DFT (r2SCAN) predicts that Ti6Rh5Pt in Immm has a mean Ti Bader volume of 9.7 Å^3, a mean Rh Bader volume of 19.6 Å^3 and a mean Pt Bader volume of 21.9 Å^3. DFT (r2SCAN) predicts that Cu2 Ga1 La2 in Immm, No. 71 has a mean La Bader volume of 24.2 Å^3, a mean Cu Bader volume of 19.0 Å^3 and a mean Ga Bader volume of 23.4 Å^3. r2SCAN+rVV10 gives LiAgPbI4 in Imma a mean Li Bader volume of 4.3 Å^3, a mean Ag Bader volume of 26.3 Å^3, a mean Pb Bader volume of 26.5 Å^3 and a mean I Bader volume of 48.5 Å^3. DFT (r2SCAN) predicts that Ag2 In4 La1 Pd1 in R-3m, No. 166 has a mean La Bader volume of 25.4 Å^3, a mean Pd Bader volume of 20.2 Å^3, a mean Ag Bader volume of 22.0 Å^3 and a mean In Bader volume of 22.6 Å^3. DFT (r2SCAN) gives Mg2Rh5Si3 in Cmc21 a mean Mg Bader volume of 5.3 Å^3, a mean Rh Bader volume of 19.2 Å^3 and a mean Si Bader volume of 11.8 Å^3. DFT (r2SCAN) gives Mg2 Rh4 Sn1 Zr1 in P4/mmm, No. 123 a mean Mg Bader volume of 5.2 Å^3, a mean Zr Bader volume of 12.8 Å^3, a mean Rh Bader volume of 21.6 Å^3 and a mean Sn Bader volume of 16.9 Å^3. DFT (r2SCAN) predicts that Bi2 Hf6 Zn1 in P-62m, No. 189 has a mean Hf Bader volume of 19.0 Å^3, a mean Zn Bader volume of 20.0 Å^3 and a mean Bi Bader volume of 31.4 Å^3. r2SCAN+rVV10 gives C13H12ClN3O4 in C2/c, No. 15 a mean C Bader volume of 9.6 Å^3, a mean H Bader volume of 5.1 Å^3, a mean O Bader volume of 16.9 Å^3, a mean N Bader volume of 15.1 Å^3 and a mean Cl Bader volume of 5.4 Å^3. DFT (r2SCAN) gives Ag3 Au1 Ba2 in Fmmm, No. 69 a mean Ba Bader volume of 28.3 Å^3, a mean Ag Bader volume of 28.9 Å^3 and a mean Au Bader volume of 32.8 Å^3. DFT (r2SCAN) predicts that Al2 Au3 Pd4 in C2/m, No. 12 has a mean Pd Bader volume of 17.5 Å^3, a mean Au Bader volume of 18.7 Å^3 and a mean Al Bader volume of 7.1 Å^3. DFT (r2SCAN) gives Ca1 Cs1 F6 Tl1 in Imma, No. 74 a mean Cs Bader volume of 42.5 Å^3, a mean Tl Bader volume of 15.1 Å^3, a mean Ca Bader volume of 11.6 Å^3 and a mean F Bader volume of 18.1 Å^3. DFT (r2SCAN) gives Mn1 Te2 Zr6 in P-62m, No. 189 a mean Zr Bader volume of 18.5 Å^3, a mean Mn Bader volume of 22.7 Å^3 and a mean Te Bader volume of 30.4 Å^3. DFT (r2SCAN) predicts that In2 O5 Zn2 in P63/mmc, No. 194 has a mean Zn Bader volume of 11.0 Å^3, a mean In Bader volume of 12.5 Å^3 and a mean O Bader volume of 13.8 Å^3. r2SCAN+rVV10 predicts that C14H24Ag2F4O4S4 in P-1, No. 2 has a mean Ag Bader volume of 21.1 Å^3, a mean H Bader volume of 6.2 Å^3, a mean C Bader volume of 7.9 Å^3, a mean O Bader volume of 16.7 Å^3, a mean S Bader volume of 21.9 Å^3 and a mean F Bader volume of 14.8 Å^3. DFT (r2SCAN) predicts that C1 Co1 Mg1 Rh2 in P4/mmm, No. 123 has a mean Mg Bader volume of 5.4 Å^3, a mean Co Bader volume of 12.4 Å^3, a mean Rh Bader volume of 18.4 Å^3 and a mean C Bader volume of 7.6 Å^3. DFT (r2SCAN) predicts that Fr3 O8 Ru2 in R-3m, No. 166 has a mean Fr Bader volume of 38.5 Å^3, a mean Ru Bader volume of 12.6 Å^3 and a mean O Bader volume of 18.6 Å^3. DFT (r2SCAN) gives C3 Sn3 Ta4 Zr2 in C2/c, No. 15 a mean Zr Bader volume of 13.4 Å^3, a mean Ta Bader volume of 14.4 Å^3, a mean Sn Bader volume of 24.7 Å^3 and a mean C Bader volume of 12.3 Å^3. DFT (r2SCAN) predicts that CaNiAsN in P4/nmm has a mean Ca Bader volume of 12.5 Å^3, a mean Ni Bader volume of 12.5 Å^3, a mean As Bader volume of 17.2 Å^3 and a mean N Bader volume of 16.9 Å^3. DFT (r2SCAN) predicts that C3 Si3 Ta2 V4 in C2/c, No. 15 has a mean Ta Bader volume of 12.6 Å^3, a mean V Bader volume of 8.8 Å^3, a mean Si Bader volume of 17.0 Å^3 and a mean C Bader volume of 10.6 Å^3. r2SCAN+U predicts that Cs1 I6 In2 Pu1 in P1, No. 1 has a mean Cs Bader volume of 42.4 Å^3, a mean In Bader volume of 33.9 Å^3, a mean Pu Bader volume of 23.5 Å^3 and a mean I Bader volume of 55.6 Å^3. DFT (r2SCAN) predicts that Na4Y3ScS8 in R-3m has a mean Na Bader volume of 9.3 Å^3, a mean Y Bader volume of 14.2 Å^3, a mean Sc Bader volume of 10.5 Å^3 and a mean S Bader volume of 32.8 Å^3. r2SCAN+rVV10 predicts that Br8 Cs3 Pb1 Tl3 in R-3m, No. 166 has a mean Cs Bader volume of 39.5 Å^3, a mean Tl Bader volume of 33.9 Å^3, a mean Pb Bader volume of 25.6 Å^3 and a mean Br Bader volume of 42.4 Å^3. DFT (r2SCAN) predicts that Ca3Au4Si2 in C2/m has a mean Ca Bader volume of 13.7 Å^3, a mean Au Bader volume of 29.4 Å^3 and a mean Si Bader volume of 20.4 Å^3. DFT (r2SCAN) gives Sc3Au9Zn2 in Immm a mean Sc Bader volume of 10.7 Å^3, a mean Au Bader volume of 22.3 Å^3 and a mean Zn Bader volume of 12.0 Å^3. r2SCAN+U predicts that LiFePO4 in Pnma has a mean Li Bader volume of 3.1 Å^3, a mean Fe Bader volume of 10.1 Å^3, a mean P Bader volume of 2.8 Å^3 and a mean O Bader volume of 14.2 Å^3. r2SCAN+U gives Br6 I2 K3 U1 in C2/m, No. 12 a mean K Bader volume of 23.8 Å^3, a mean U Bader volume of 18.9 Å^3, a mean I Bader volume of 66.4 Å^3 and a mean Br Bader volume of 41.7 Å^3. DFT (r2SCAN) predicts that Sc2VGaC in P4/mmm has a mean Sc Bader volume of 11.0 Å^3, a mean V Bader volume of 14.2 Å^3, a mean Ga Bader volume of 29.2 Å^3 and a mean C Bader volume of 15.1 Å^3. DFT (r2SCAN) gives Al1 K1 O7 P2 in P21/c, No. 14 a mean K Bader volume of 19.5 Å^3, a mean Al Bader volume of 3.2 Å^3, a mean P Bader volume of 2.8 Å^3 and a mean O Bader volume of 15.2 Å^3. DFT (r2SCAN) predicts that Ca1 Cu1 Ge3 in I4mm, No. 107 has a mean Ca Bader volume of 14.3 Å^3, a mean Cu Bader volume of 16.0 Å^3 and a mean Ge Bader volume of 21.6 Å^3. DFT (r2SCAN) predicts that Ba1 F4 Zn1 in Cmc21, No. 36 has a mean Ba Bader volume of 23.4 Å^3, a mean Zn Bader volume of 8.6 Å^3 and a mean F Bader volume of 14.2 Å^3. DFT (r2SCAN) gives Ag1 F3 K1 in Pnma, No. 62 a mean K Bader volume of 19.5 Å^3, a mean Ag Bader volume of 14.8 Å^3 and a mean F Bader volume of 15.2 Å^3. r2SCAN+rVV10 gives C10H14B2Cl4MnN2O4 in P-1 a mean Cl Bader volume of 29.7 Å^3.